InCu<sub>7</sub>O<sub>4</sub> in No. 12 by PBE+D3(BJ) (remark: doubtful: the gap is so narrow that the bands may be inverted) → effective mass of electrons 0.14 m₀
ordered HgSe<sub>0.5</sub>Te<sub>0.5</sub> in No. 26 by GGA-PBEsol → crystallographic density D<sub>x</sub> 7.942 g cm⁻³, average nearest-neighbour interatomic distance 2.706 Å, length of lattice vector a 4.479 Å, cell length b 7.730 Å, unit-cell parameter c 7.340 Å, mean bond length between the Hg site and its 6 nearest neighbours 3.275 Å
CuNi2O4 in Fd-3m by GGA-PBEsol → total magnetic moment per atom 0.11 μB/atom
CeLaRu<sub>4</sub> in No. 216, at 4 GPa by GGA-PBEsol → volume 17.4 A^3/atom